AlCu in Pmmn, +2.4% biaxial strain in the (010) plane by EAM (force field) (remark: doubtful: it relaxed to a cell whose proportions differ from the given one's by over 8%) → lowest zone-center optical phonon frequency (negative if imaginary) 104.7 1/cm
Ga2PAs in P3m1, No. 156, fixed In2PAs cell by SevenNet-0 (machine-learned potential) → lowest zone-center optical phonon frequency (negative if imaginary) 52.76 1/cm